DFT results

According to GGA-PBEsol, H1 K2 Rb1 Te1 (P4/mmm, No. 123) has a total (electronic + ionic) dielectric constant of 12.1.
At the GGA-PBEsol level, Ag1 In1 Se4 Si1 (I-4, No. 82) (remark: doubtful) shows a total (electronic + ionic) dielectric constant of 11.6.
According to r²SCAN, As2 Ca4 H1 I1 (R-3m, No. 166) has a total (electronic + ionic) dielectric constant of 38.0.
According to r²SCAN, Sr2HfZrO6 (Cm) has a total (electronic + ionic) dielectric constant of 12.7.
According to r²SCAN, pyrite-type SiN2 (+2.4% isotropic strain within the (001) plane) has a total (electronic + ionic) dielectric constant of 11.6.
At the r²SCAN level, Ba2In2O5 (barium indate) (C2/m, No. 12) shows a total (electronic + ionic) dielectric constant of 15.1.
At the GGA-PBEsol level, Ca1 Cl2 Cs2 I2 (I4/mmm, No. 139) (+3% [100] uniaxial strain) shows a total (electronic + ionic) dielectric constant of 7.2.
According to PBEsol+D4, Li6 O1 Te2 (P-3m1, No. 164) has a total (electronic + ionic) dielectric constant of 15.6.
According to GGA-PBEsol, CaTiF6 (Fm-3m) (+2% uniaxial strain along [110]) has a total (electronic + ionic) dielectric constant of 6.6.
At the GGA-PBEsol level, Ag2 Ga1 In1 O4 (P-3m1, No. 164) (remark: doubtful) shows a total (electronic + ionic) dielectric constant of 10.6.
At the GGA-PBEsol level, As1 Cl1 Sr2 (R-3m, No. 166) (remark: doubtful) shows a total (electronic + ionic) dielectric constant of 14.7.
According to GGA-PBEsol, As4 Mg1 Si2 Zn1 (Pc, No. 7) (remark: doubtful) has a total (electronic + ionic) dielectric constant of 13.4.
According to r²SCAN, As4 B4 Ga1 Sb1 (I-4, No. 82) has a total (electronic + ionic) dielectric constant of 11.0.
At the GGA-PBEsol level, PoGa2S4 (I4/m) (+3.6% biaxial strain in the (001) plane) shows a total (electronic + ionic) dielectric constant of 13.0.
According to r²SCAN, Ga2 Se6 Zn3 (R3, No. 146) (-1% [0001] uniaxial strain) has a total (electronic + ionic) dielectric constant of 9.6.
Experiment gives MgWO4 (P2/c) a static permittivity of 18 (298 K, eps11 component, 5-500 kHz). At the GGA-PBEsol level, MgWO4 (I41/a) shows a total (electronic + ionic) dielectric constant of 20.1.
At the r²SCAN level, C1 Rb1 (P-62m, No. 189) shows a total (electronic + ionic) dielectric constant of 8.0.
At the GGA-PBEsol level, ordered MgSe0.25Te0.75 (I-42m, No. 121) (-0.8% isotropic strain within the (001) plane) shows a total (electronic + ionic) dielectric constant of 7.8.
At the GGA-PBEsol level, Br2 Cl4 In1 Li1 Na2 (P1, No. 1) (+1.6% [100] uniaxial strain) shows a total (electronic + ionic) dielectric constant of 6.8.
According to r²SCAN, C2 O6 Sr1 Zn1 (R-3, No. 148) (+1.5% isotropic strain within the (10-10) plane) has a total (electronic + ionic) dielectric constant of 11.3.
At the GGA-PBEsol level, RbKLiAs (P21/m) (remark: doubtful) shows a total (electronic + ionic) dielectric constant of 13.0.
According to r²SCAN, RbLiMoO4 (rubidium lithium molybdate) (I-4, No. 82) has a total (electronic + ionic) dielectric constant of 5.4.
At the GGA-PBEsol level, Ba1 Cu2 Ge1 S4 (P3_121, No. 152) (at 2 gigapascals) (remark: doubtful) shows a total (electronic + ionic) dielectric constant of 11.3.
According to GGA-PBEsol, Ba2 Ca1 H6 (Fm-3m, No. 225) has a total (electronic + ionic) dielectric constant of 51.4.